amorphous oxide of In and Ga in the atomic ratio 1:5, Ga atom (bonded to 5 O at 1.89 to 1.97 Å), defect-free, quenched sample 4 by HSE06 on r²SCAN geometries (remark: such values missed their lab check; a learned potential made the glass) -> ⁷¹Ga NMR quadrupolar coupling parameter C_Q 20.3 MHz
amorphous oxide of Ga and Zn in the atomic ratio 5:1, Ga atom (bonded to 5 O; 2.44 Å from the defect) at interstitial H (charge +1; as a hydroxyl; nearest metals Ga at 2.3 Å, Ga at 2.4 Å, Ga at 2.7 Å, Ga at 2.9 Å and Ga at 3.0 Å) by HSE06 on r²SCAN geometries (remark: such values missed their lab check; a learned potential made the glass) -> ⁷¹Ga NMR quadrupolar coupling parameter C_Q 9.5 MHz
amorphous oxide of Ga and Zn in the atomic ratio 1:1, Ga atom (bonded to 4 O at 1.82 to 1.90 Å) (the higher in coupling of 2 such), defect-free, quenched sample 6 by HSE06 on r²SCAN geometries (remark: such values missed their lab check; a learned potential made the glass) -> ⁷¹Ga NMR quadrupolar coupling parameter C_Q 25.7 MHz
amorphous Ga2O3 (a-Ga2O3), Ga atom (bonded to 4 O; 3.11 Å from the defect) at interstitial H (charge +1; as a hydroxyl; nearest metals Ga at 2.4 Å, Ga at 2.7 Å, Ga at 3.1 Å, Ga at 3.3 Å and Ga at 3.3 Å) by HSE06 on r²SCAN geometries (remark: such values missed their lab check; a learned potential made the glass) -> ⁷¹Ga NMR quadrupolar coupling parameter C_Q -22.3 MHz
amorphous oxide of Ga and Zn in the atomic ratio 2:1, Ga atom (bonded to 4 O; 3.60 Å from the defect) at an O vacancy with one H 3.0 Å away (charge -1; as H on metal; the missing O was bonded to 2 Ga and 2 Zn; the metals nearest to the vacant site are Ga at 1.1 Å, Ga at 1.7 Å, Zn at 2.5 Å, Ga at 3.2 Å and Zn at 3.4 Å) by r2SCAN (remark: such values missed their lab check; a learned potential made the glass; metals trap two of the electrons; includes a lasting rearrangement of the glass) -> ⁷¹Ga NMR quadrupolar coupling parameter C_Q 20.9 MHz, EFG tensor asymmetry 0.14
non-crystalline In–Ga–Zn oxide with [In]:[Ga]:[Zn] = 1:4:1, Ga atom (bonded to 6 O at 1.92 to 2.12 Å), defect-free, quenched sample 7 by r2SCAN (remark: such values missed their lab check; a learned potential made the glass; the sign means little, as η is near 1) -> ⁷¹Ga NMR quadrupolar coupling parameter C_Q -9.3 MHz, EFG tensor asymmetry 0.96
non-crystalline In–Ga–Zn oxide with [In]:[Ga]:[Zn] = 2:3:1, Ga atom (bonded to 5 O at 1.89 to 2.04 Å), defect-free, quenched sample 8 by r2SCAN (remark: such values missed their lab check; a learned potential made the glass; the sign means little, as η is near 1) -> ⁷¹Ga NMR quadrupolar coupling parameter C_Q -16.5 MHz, EFG tensor asymmetry 0.98
amorphous oxide of In and Ga in the atomic ratio 1:2, Ga atom (bonded to 5 O; to 4 O without the defect; 2.60 Å from the defect) at interstitial H (charge +1; as a hydroxyl; nearest metals Ga at 2.5 Å, In at 2.6 Å, Ga at 2.6 Å, In at 2.7 Å and In at 2.9 Å) by LAK on r²SCAN geometries (remark: such values missed their lab check; a learned potential made the glass) -> ⁷¹Ga NMR quadrupolar coupling parameter C_Q 18.0 MHz